First-principles data

ZrB₂ (P6/mmm, No. 191), migration of the Ge interstitial; optB86b-vdW on r2SCAN geometries (remark: not checked against measurements); migration energy in the (001) plane 4.71 eV; upper bound on the migration barrier for three-dimensional diffusion 4.91 eV
ZrSi₂ (Cmcm, No. 63), Ta diffusing by the vacancy mechanism, substitutional on the Zr site, bound to V_Zr, lattice parameters c < a < b; PBEsol on r2SCAN geometries (remark: not checked against measurements; activation energies built on it missed their lab check); migration energy in the (010) plane 5.54 eV; upper bound on the migration barrier for three-dimensional diffusion 6.10 eV; maximum saddle-point energy of the dopant-moving jumps, with the lowest dopant–vacancy pair as zero 5.62 eV
OsAl (Pm-3m, No. 221), vacancy-mediated Al self-diffusion, host-atom diffusion; optB86b-vdW on r2SCAN geometries (remark: not checked against measurements; activation energies built on it missed their lab check); migration barrier in all three dimensions 3.50 eV
Ta2N (P-31m), Os migration by the vacancy mechanism, on Ta's site, paired with a vacancy of Ta; optB86b-vdW on r2SCAN geometries (remark: not checked against measurements; activation energies built on it missed their lab check); migration energy in the (001) plane 3.32 eV; upper bound on the migration barrier for three-dimensional diffusion 3.68 eV; maximum saddle-point energy of the dopant-moving jumps, with the lowest dopant–vacancy pair as zero 3.29 eV
diffusion of the Ta vacancy in bulk WC-type TaN; PBEsol (remark: not checked against measurements); migration energy barrier 1.88 eV
Ti₂AlC (P6₃/mmc, No. 194), migration of the Rh interstitial; optB86b-vdW on r2SCAN geometries (remark: not checked against measurements); migration energy in the (001) plane 0.51 eV; upper bound on the migration barrier for three-dimensional diffusion 7.74 eV; solution energy at the highest saddle point, relative to bulk Rh 0.34 eV
Ti₂CN (I4₁/amd, No. 141), migration of the Mn interstitial, atomically ordered alloy; r²SCAN (remark: not checked against measurements); activation energy for migration in the [100] direction 0.26 eV; migration barrier in all three dimensions 1.07 eV; solution energy at the highest saddle point, relative to bulk Mn 7.09 eV
RhAl (Pm-3m, No. 221), Ag diffusing by the vacancy mechanism, occupying the Al lattice site, associated with a missing Al atom; RPBE on r2SCAN geometries (remark: not checked against measurements; activation energies built on it missed their lab check); migration barrier in all three dimensions 2.26 eV; maximum saddle-point energy of the dopant-moving jumps, with the lowest dopant–vacancy pair as zero 2.26 eV
diffusion of the pair of substitutional Mg and a vacancy on Ni sites along the (110) twin boundary in MnP-type NiSi; RPBE (remark: not checked against measurements; the defect's lowest form includes an antisite, and might come apart; a path might leave an antisite behind); energy barrier to migration along [001] 1.95 eV; energy barrier to migration along [1-10] 1.95 eV; migration barrier along the easiest direction, referenced to bulk -0.12 eV; migration barrier in the easiest direction minus the bulk's, plus the segregation energy -1.56 eV
MoC (P-6m2, No. 187), Pd diffusing by the vacancy mechanism, occupying the C lattice site, associated with a missing C atom; PBEsol on r2SCAN geometries (remark: not checked against measurements; an upper bound; activation energies built on it missed their lab check); migration energy in the (001) plane 2.83 eV; upper bound on the migration barrier for three-dimensional diffusion 4.57 eV; maximum saddle-point energy of the dopant-moving jumps, with the lowest dopant–vacancy pair as zero 1.42 eV
TiB₂ (P6/mmm, No. 191), migration of the Zn interstitial; RPBE on r2SCAN geometries (remark: not checked against measurements); migration energy in the (001) plane 1.85 eV; migration barrier in all three dimensions 2.31 eV; energy of the true interstitial relative to the lowest-energy configuration, in which it occupies a host site 1.65 eV; migration barrier for purely interstitial diffusion, without occupying a host lattice site 0.20 eV
NbAl₃ (I4/mmm, No. 139), W diffusing by the vacancy mechanism, W substituting for Al together with an Al vacancy as the initial state, whose lowest-energy solute-vacancy complex places W on an Nb site; RPBE on r2SCAN geometries (remark: not checked against measurements; an upper bound; activation energies built on it missed their lab check); migration energy in the (001) plane 1.22 eV; upper bound on the migration barrier for three-dimensional diffusion 1.72 eV; maximum saddle-point energy of the dopant-moving jumps, with the lowest dopant–vacancy pair as zero 1.17 eV